Calculated properties

Formula	Space group	System	measured	Method	Remark	Result
Ga5AsSb4	I-4	on the lattice of In5AsSb4	-	PBEsol	-	Hill shear modulus 22.76 GPa; E_Hill 47.63 GPa; elastic constant C11 45.68 GPa; elastic constant C12 2.29 GPa; elastic constant C13 4.58 GPa; elastic constant C33 43.19 GPa
tetragonal intermetallic CrRu8	I4/mmm	-	-	HSE06	-	elastic constant C33 512.5 GPa; elastic constant C44 236.4 GPa; νH 0.278; vL (polycrystal) 6.936 km/s; polycrystalline shear wave velocity 3.845 km/s; Debye temperature derived from elastic moduli 541.1 K
orthorhombic scandium tantalum niobium oxide Sc2TaNbO8	Pnc2	+2.4% isotropic strain within the (001) plane	-	r2SCAN	-	longest Nb bond length in the first coordination shell 2.164 Å; strain along the (001) plane normal -1.907 %
trigonal Mg3SSe2	P3m1	-	-	HSE12	-	effective mass of electrons 0.23 m_0
rhombohedral calcium bismuth hafnium oxide CaBi2HfO6	R3	-	-	r2SCANh	-	theoretical minimum direct band gap 4.332 eV
monoclinic SOI2	P21/m	constrained to the SOBr2 lattice	-	v2-sregTM	-	theoretical electronic band gap 1.0 eV
monoclinic SrGe2I6	C2/m	-2% isotropic strain within the (001) plane	-	rev-vdW-DF2	-	theoretical electronic band gap 2.2 eV
GeNb2C2Sn	I-4m2	-	-	r2SCAN	-	theoretical electronic band gap 0.0 eV
orthorhombic Sc6TeSe	Amm2	+2% isotropic strain within the (001) plane	-	HSE06	doubtful: the average over energy may be far from the value at the Fermi level itself, and can even change the other way	DOS near EF (about ±0.2 eV) 0.845 states/eV per atom
tetragonal NaMg4PAs2	P4/mmm	-	-	PBEsol	doubtful	mean electronic dielectric constant ε∞ 8.856; orientationally averaged refractive index in the long-wavelength limit 2.976
orthorhombic GeSiO4	C2221	+1% isotropic strain within the (010) plane	-	PBEsol	-	lattice parameter a 7.146 Å; unit-cell edge length b 7.062 Å; c-axis lattice parameter 7.084 Å; theoretical density 3.060 g/cc; mean nearest-neighbour distance 1.649 Å; d_min(O–first shell) 1.630 Å
tetragonal strontium gold arsenide SrAu4As4	I4/m	-	-	PET-MAD-S 1.6 (machine-learned potential)	-	ΔHf -0.3 eV per atom
monoclinic intermetallic NbWCo3	Cc	-	-	GAM	-	DOS near EF (about ±0.2 eV) 0.916 states/eV per atom
rhombohedral strontium platinum germanide Sr2PtGe	R3m	-	-	MACE-MPA-0 (machine-learned potential)	-	ΔHf -0.7 eV per atom
tetragonal zirconium platinum silicide ZrPt2Si2	I4/mmm	constrained to the ZrNi2Si2 lattice	-	r2SCAN	-	theoretical electronic band gap 0.0 eV
tetragonal Na2H4InO4Cl	P4/nmm	-	-	GAM	-	theoretical minimum direct band gap 3.380 eV
FeBi6O12	R-3	-	-	CHGNet 0.3.0 (machine-learned potential)	-	Hill shear modulus 23.72 GPa; E_Hill 56.15 GPa; elastic constant C11 108.5 GPa; elastic constant C12 52.33 GPa; elastic constant C13 7.21 GPa; elastic constant C33 19.92 GPa
tetragonal iron indium sulfide Fe2InS2	I4/mmm	-	-	PBEsol	-	ΔHf -0.5 eV per atom
CoPdO3	R3	R3 order with 62% unlike pairs	-	MACE-MPA-0 (machine-learned potential)	-	V/N 11 Å3/atom
trigonal SnSiO4	P312	-3% isotropic strain within the (0001) plane	-	r2SCAN	-	strain along the (0001) plane normal 1.332 %
Co3PtNi2	I41/amd	-1.2% biaxial strain in the (001) plane	-	EAM (force field)	-	V/N 11 Å3/atom
tetragonal intermetallic VNb2Mn3	I4/mmm	-	-	MACE-MPA-0 (machine-learned potential)	-	ΔHf -0.2 eV per atom
rhombohedral intermetallic MgTi3Fe8	R3m	-	-	EAM (force field)	-	lowest Γ-point phonon frequency excluding acoustic modes (imaginary reported as negative) 117.4 1/cm
tetragonal AgSc2AsSe2	I-4m2	-	-	HSE06	-	theoretical electronic band gap 1.9 eV
tetragonal intermetallic Mg3RuAu2	P4/mmm	-	-	PBEsol+DMFT	-	maximum long-time d-shell magnetic moment in the paramagnetic phase 0.165 μB; largest instantaneous d-electron local moment 1.308 μB; mass enhancement m*/m 1.186
orthorhombic lead tin hafnium oxide Pb2SnHf3O9	Cmmm	constrained to the Pb2SnTi3O9 lattice	-	PBEsol	-	theoretical electronic band gap 2.0 eV
HfZr2Mn3	P-3m1	no spin	-	MS0	doubtful: the average over energy may be far from the value at the Fermi level itself, and can even change the other way	DOS near EF (about ±0.4 eV) 1.437 states/eV per atom
tetragonal intermetallic Ta2AuAl	I4/mmm	-	-	PET-MAD-S 1.6 (machine-learned potential)	-	ΔHf -0.3 eV per atom
monoclinic lead zirconium oxide PbZrO3	P21/m	-	PbZrO3 (orthorhombic (I), Pbam): bulk modulus 154 GPa (K0' fixed at 4, Birch-Murnaghan fit, X-ray diffraction)	PET-MAD-S 1.6+D3(BJ) (machine-learned potential)	-	compression modulus 104 GPa
TlIF6	R-3m	-	-	r2SCAN	-	directionally averaged hole effective mass (harmonic mean) 4.215 m_0
hexagonal strontium calcium tin silicide Sr6Ca6SnSi5	P-6	+0.75% isotropic strain within the (0001) plane	-	HSE06	-	theoretical minimum direct band gap 0.346 eV
tetragonal silver thallium cobalt chloride AgTlCoCl4	I-4	↑↑ spin arrangement	-	r2SCAN	-	largest atomic spin magnetic moment 2.572 μB